First-principles data

1. CsCuZn2Te3 (space group #131): DFT-HSE06 calculated electronic band gap 1.21 eV
2. PdCrCl6 (space group #5): r2SCAN+U (remark: the magnetic order is undecided) highest magnetic moment on any atom 2.71 Bohr magnetons, magnetization 0.12 T, energetic preference for ferromagnetism over the lowest-lying alternative ordering -18 meV per magnetic atom